First-principles data

Crystal; Space group; System; Method; Remark; Result
(2×1) reconstruction of clean Ge(001); -; band of the Ge-H stretch of GeH bonded to B and two Ge (one mode per cell) at the reacting site after the step BH3(g) → BH2* + H* (at the two atoms of one dimer (bare Ge and bare Ge)), 2.6 nm² cell; PBEsol; "not checked against measurements; other bonds also changed, which the equation doesn't show; the product may have lower forms; rough, from few k-points"; in-plane IR intensity per cell (x + y) 100 km/mol
alpha-Al2O3; #167; Ta interstitial, charge +1, spin 1, about S6 symmetry, nucleus: O with 4 Al at 1.87 to 2.23 Å and 1 Ta at 2.15 Å, 2.15 Å from the atom with the most spin, mean of 6 alike; r²SCAN on HSE06 geometries; -; "¹⁷O nuclear quadrupole coupling e²Qq/h -1.40 MHz; spin density integrated over the atom's Voronoi cell 0.085 electrons"